Simulation summary

DFT (PBE) run on SnSi5C6 in Pm, Ga substituting for Si (site 1 of 5), 1 in 10 (remark: doubtful: it includes the strain energy of another functional's geometry) finished: substitution energy = 2.3 eV